KIn2Ga2 (I4/mmm), neutral K-on-In antisite, 25-site supercell, all Δμ = 0 relative to the elemental phases by r2SCAN meta-GGA => defect formation energy 1.2 eV
In2Al2N3P(010) surface (Cm), film 3.5 angstroms in thickness by RPBE+D3 (remark: doubtful: it includes the strain energy of another functional's geometry) => surface energy per unit area 1.1 J/m^2
D023 ZrAl3 (I4/mmm), Ga substituting for Al (site 2 of 3), 4.17% Ga by r2SCAN meta-GGA => cell length a 3.993 angstrom, unit-cell parameter c 17.24 angstrom, ⟨d⟩ from the doped site to its 12 NNs 2.929 angstrom, change in cell volume per atom -0.097 %
Fe4CoNi2 (R-3m) by PET-OMat-S (machine-learned potential) => volume per atom 11 Å3/atom
NaLaZn2Cd2P4 (Pm) by revPBE => calculated electronic band gap 0.8 eV
Rh3Al (P63/mmc) by rSCAN => average DOS within approximately ±0.4 eV of the Fermi level 0.841 states/eV per atom
GeTiO3 (R-3), two-dimensional crystal, 2L by HSE06 hybrid DFT (remark: doubtful: the cells may differ in a second way, such as a distortion that only some of them made, so their differences needn't come from the stated change) => calculated electronic band gap 2.1 eV
Na2CrO4 (disodium chromate) (Cmcm), N-for-O substitution (3-fold site), 12.5% N-doped by r2SCAN meta-GGA => net spin magnetisation per cell 1 μB, max. atomic spin moment m_s 0.515 μB
AlGa3H12 (R-3m) by DFT (PBEsol) => static k value 17
Mg3CdO4 (P3m1) by SevenNet-0 (machine-learned potential) => compression modulus 103 GPa
orthorhombic dicobalt silicide(010) surface, film 7.4 angstroms in thickness by DFT (PBE) => average DOS within approximately ±0.2 eV of the Fermi level 0.933 states/eV per atom, degree of spin polarisation around E_F -46.53 %, max. atomic spin moment m_s 1.217 μB
monoclinic indium germanate(110) surface, film 5.2 angstroms in thickness by HSE06@PBE => E_vac − E_CBM 5.4 eV
spinel cadmium chromite, In-for-Cd substitution, 1 of 4 replaced by SCAN (remark: doubtful: the moment doesn't fit the electron count, so bands are partly filled on this k-mesh) => net spin magnetisation per cell 24.71 μB, max. atomic spin moment m_s 2.933 μB
AuIn4 (Ccce), (110) surface, 8.6 Å film by MACE-MPA-0 (machine-learned potential) => surface energy per unit area 0.5 J/m^2
Cs2PdHgI3Cl3 (Fmm2) by SevenNet-0 (machine-learned potential) (remark: doubtful: the cell and its end members may not have kept one structure) => energy relative to the composition-weighted average of Cs2PdHgCl6 and Cs2PdHgI6 in their I4/mmm forms 9.046 meV per atom
ZrO2 (zirconium dioxide) (P4_2/nmc), (100) slab, film 9.0 angstroms in thickness by rigid-ion Morse (force field) (remark: doubtful) => surface energy per unit area 2.5 J/m^2; vs experiment: ZrO2 (tetragonal, P42/nmc): mean surface energy = 0.9 J/m² (nanostructure, surface enthalpy, nanocrystalline samples, area from XRD crystallite size, oxide melt solution calorimetry)